First-principles data

Q: What does PBE0-D3(BJ)//ωB97X-D3(BJ) give for the appearance of F⁺ from gaseous SiF2Cl2 under electron impact (co-products: SiFCl2 + 2 e⁻) (remark: not checked against measurements)?
A: The thermochemical threshold energy at 0 K is 23.91 eV.

Q: What does CCSD(T)//ωB97X-D3(BJ) give for the gas-phase dissociative electron attachment e⁻ + PMe → P + CH3⁻ (remark: not checked against measurements)?
A: The thermochemical threshold energy at 0 K is 2.56 eV.

Task: estimate the r²SCAN-D4//ωB97X-D3(BJ) result for the gas-phase dissociative electron attachment e⁻ + InH2(NHtBu) → InH(NHtBu) + H⁻ (remark: not checked against measurements).
Answer: thermochemical threshold energy at 0 K 2.24 eV

Q: What does r²SCAN-D4//ωB97X-D3(BJ) give for the gas-phase dissociative electron attachment e⁻ + CrO2H(OiPr) → CrO2(OiPr) + H⁻ (remark: not checked against measurements; the double hybrid and the other functionals disagree)?
A: The thermochemical threshold energy at 0 K is 1.78 eV.

Q: What does CCSD(T)//ωB97X-D3(BJ) give for dissociative ionization of gas-phase TeHBr by electron impact to give TeH⁺ + Br + 2e⁻ (remark: not checked against measurements)?
A: The thermochemical threshold energy at 0 K is 10.98 eV.

Q: What does CCSD(T)//ωB97X-D3(BJ) give for the gas-phase dissociative ionization e⁻ + BHBr → BBr⁺ + H + 2 e⁻ (remark: not checked against measurements)?
A: The thermochemical threshold energy at 0 K is 12.38 eV.

Q: What does ωB97M-V//ωB97X-D3(BJ) give for the gas-phase dissociative ionization e⁻ + Au(NH3) → Au + NH3⁺ + 2 e⁻ (remark: not checked against measurements)?
A: The thermochemical threshold energy at 0 K is 10.58 eV.

Task: estimate the B2GP-PLYP-D3(BJ)//ωB97X-D3(BJ) result for the gas-phase ion-pair formation e⁻ + ZrF2(NMe2)2 → ZrF(NMe2)2⁺ + F⁻ + e⁻ (remark: not checked against measurements).
Answer: thermochemical threshold energy at 0 K 9.14 eV